amorphous InGaZnO4 of low density (5.53 g/cm³), O atom (bonded to 1 Ga and 2 Zn; to 1 Ga and 3 Zn without the defect; 2.85 Å from the defect) at an O vacancy (charge 0; the missing O was bonded to 1 Ga and 3 Zn; nearest metals Zn at 1.7 Å, Ga at 1.8 Å, Zn at 2.2 Å, Zn at 3.3 Å and Zn at 3.5 Å) by r2SCAN (remark: not checked against measurements; a learned potential made the glass; with the core hole its sign may differ) → initial-state O 1s binding-energy shift (relative to its element's mean in the defect-free film) -0.75 eV, initial-state O 1s binding-energy shift (relative to the same atom without the defect) -0.03 eV
amorphous SiO₂ with 4.1 OH/nm², MoCl5 adsorbed on a full inhibitor layer of 2,2,6,6-tetramethyl-3,5-heptanedione (enol) (bound by Hthd + OH* → C11H19O2* + H2O; 1.4 per nm²), less one molecule per cell,, 1.45 nm² periodic slab, gas held at 10 Pa by transition-state theory on rev-vdW-DF2//r2SCAN+rVV10 (remark: not checked against measurements; one patch of a glass that a learned potential made; the slab has a lower form; with estimated vibrations) → log10 of the equilibrium fractional coverage by the intact molecule, ignoring reactions (400 °C) -5.8